Computed values

Cd6Se5Te in Pmm2, neutral F interstitial, 24-atom supercell by r²SCAN => largest displacement of a host atom 0.322 angstrom
PbAt2 in R-3m, sheet, 3-layer by rev-vdW-DF2 => cleavage energy 0.2 J/m²
NbMo in P4/nmm, (1 0 0) surface plane, 9.0-Å-thick slab by r²SCAN+SOC => WF 4.4 eV
GaAlN2 in Pca2_1, (1 0 0) surface plane, 10.9-Å-thick slab by LDA (remark: doubtful: it includes the strain energy of another functional's geometry) => E_surf 2.2 J/m²
PdAu3Cu3Sn5 in Cm, neutral Au-on-Sn antisite (site 2 of 5), 36-atom cell, from the pure elements by LDA (remark: doubtful: it includes the strain energy of another functional's geometry) => ΔEf 1.2 eV
Sr2OPo in P4/nmm, (0 0 1) surface plane, 9.5-Å-thick slab by rev-vdW-DF2 => ionisation energy 4.5 eV
FePd5Cu6 in Immm, (0 0 1) surface plane, 11.5-Å-thick slab by GAM => electronic density of states near the Fermi level (within about 0.2 eV) 0.596 states/eV per atom, spin polarization around the Fermi energy -50.69 %, maximum atom-resolved spin moment 3.286 Bohr magnetons
Pt9ZnSn2 in P4/mmm, neutral Sn-on-Pt antisite (site 4 of 4), 24-atom cell by r²SCAN => average outward breathing displacement of the defect's nearest neighbours 0.038 angstrom, largest displacement of a host atom 0.235 angstrom
ZrTiGe2Te2 in P4mm by HSE06 => theoretical HOMO-LUMO gap 0.000 eV
V3WRu2 in Cmmm, (010) surface, 12.7 Å film by LDA => electronic density of states near the Fermi level (within about 0.2 eV) 0.884 states/eV per atom
Mg3TiRh4 in P4/mmm, neutral Mg monovacancy (site 1 of 3), 32-atom supercell, elemental reference states by TM (remark: doubtful: it includes the strain energy of another functional's geometry) => ΔEf 3.7 eV
In5AlN2As4 in P3m1, substitutional Si impurity at the As site (site 1 of 4), 1/12 substitution by r²SCAN => ΔE_sub 1.5 eV
PtCu2 in I4_1/amd, (1 1 0) surface plane, 7.8-Å-thick slab by r²SCAN => electronic density of states near the Fermi level (within about 0.2 eV) 0.576 states/eV per atom
Y6PbGe3Si4 in P1 by PET-OMAD-S (machine-learned potential) => polycrystalline shear modulus in the Voigt-Reuss-Hill approximation 38.93 GPa, isotropic Young's modulus in the Voigt–Reuss–Hill (VRH) scheme 100.4 GPa, largest normal-mode wavenumber at the simulation cell's Brillouin-zone center 408.7 cm^-1, Poisson's ratio from the Hill-averaged bulk and shear moduli 0.290, polycrystalline P-wave velocity 4.718 km s⁻¹, polycrystalline transverse sound velocity 2.566 km s⁻¹
RuPtNi3Al5 in P4mm, (1 1 0) surface plane, 4.2-Å-thick slab by r²SCAN (remark: doubtful) => electronic density of states near the Fermi level (within about 0.2 eV) 0.565 states/eV per atom
NbMoS4 in Pmmn, sheet, 1 layer by HSE06+D3(BJ) (remark: doubtful: it includes the strain energy of another functional's geometry) => formation energy -1.0 eV/atom
tungstenite (WS2) in P6_3/mmc, substitutional Mg impurity at the W site, 1/8 substitution by LDA (remark: doubtful: the moment doesn't fit the electron count, so bands are partly filled on this k-mesh) => total magnetic moment per cell 0.560 Bohr magnetons, maximum atom-resolved spin moment 0.116 Bohr magnetons
Sb2AsS2 in C2/m, substitutional Ca impurity at the Sb site (3-fold site), 1/12 substitution by vdW-DF2 => ΔE_sub -2.3 eV
Pt2CuAl in P4/mmm, Au substituting for Cu, 1 in 8 by r²SCAN+rVV10 => ΔE_sub 0.9 eV
KH4F5 in I4_1/a by HSE06 (remark: doubtful: two programs disagree under PBEsol) => unit-cell parameter c 13.19 angstrom; vs measured: a = 6.384, c = 13.227 Å (scheelite type, single crystal, single-crystal X-ray diffraction)
Cd4S3Te in Cm by HISS+SOC => theoretical band-gap energy 1.5 eV
Hf2TaSe6, neutral Ta-on-Hf antisite defect in a sheet, 36-atom supercell, elemental reference states by optB86b-vdW (remark: doubtful: it includes the strain energy of another functional's geometry) => ΔEf 1.7 eV
BaMgCu in P4/nmm by OFR2 (remark: doubtful: it includes the strain energy of another functional's geometry) => formation energy 0.0 eV/atom
Sc6Ga2O in Fm-3m, neutral N interstitial, 36-atom supercell by AM05 => electronic density of states near the Fermi level (within about 0.4 eV) 0.877 states/eV per atom
BeZn4S5 in R3m by PET-MAD-S 1.6 (machine-learned potential) (remark: without LO-TO splitting) => highest optical phonon frequency at Γ 616 cm^-1
L12 FePt3 in Pm-3m, substitutional Sc impurity at the Pt site, doped with 16.7% scandium by r²SCAN+rVV10 (remark: not the ground state) => electronic density of states near the Fermi level (within about 0.4 eV) 0.600 states/eV per atom, spin polarization around the Fermi energy -35.70 %, total magnetic moment per cell 7.484 Bohr magnetons, maximum atom-resolved spin moment 3.243 Bohr magnetons
LiYbS2 in R-3m, substitutional Te impurity at the S site, 1/14 substitution by HSE06 (remark: doubtful: it includes the strain energy of another functional's geometry) => ΔE_sub 0.8 eV
MnCo2Al in Fm-3m, substitutional Be impurity at the Co site, 1/16 substitution by PBEsol => ΔE_sub 0.5 eV
BaAlSiH in P3m1 by HSE06 => theoretical band-gap energy 1.2 eV
KRbGeI4 in Cmcm by DD-r²SCANH => theoretical band-gap energy 1.7 eV
Ni6InGaN in F-43m by r²SCAN => formation energy -0.2 eV/atom
Ge8S3Se4Te in Cm by PBEsol => lattice constant a 6.756 angstrom, unit-cell parameter b 3.890 angstrom, unit-cell parameter c 26.12 angstrom